Calculated properties

* Sc-Au-In compound ScAu2In (Fm-3m, No. 225): PET-OMAD-S (machine-learned potential) shear modulus (Hill average) 29.60 GPa, Young's modulus (Hill average) 81.51 GPa, elastic constant C11 126.2 GPa, elastic constant C12 102.2 GPa, elastic constant C44 53.27 GPa, Poisson's ratio (Hill average) 0.377